Calculations on zinc-doped GaAs with a dopant concentration of 10^18.5 cm⁻³, annealed at 450 °C after growth at 750 °C, an anion share of 0.5 and a hydrogen partial pressure of 10^−1 bar with HSE (33% exact exchange) defect and phase energies with PBEsol corrections in mass action yield a thermodynamic supersaturation of -0.557 eV.
With r2SCAN, we obtain for BaBe3O4 (space group P-62c) a net spin moment of 0.0 Bohr magnetons per atom.
With VASP (PBEsol with hybrid band edges), we obtain for SnS grown at 300 °C (anion share 1) with Tl at a doping level of 10^18.75 cm⁻³ (remark: in holes, at the solubility limit) a log10 of the doping limit per cubic centimeter of 19.97.
Calculations on InP: InP with 2 C and 2 O added, and 1 In and 1 P removed, in charge state −2, structure 3e066d with our DFT code (PBEsol) yield an energy change from the start of -1.72 eV.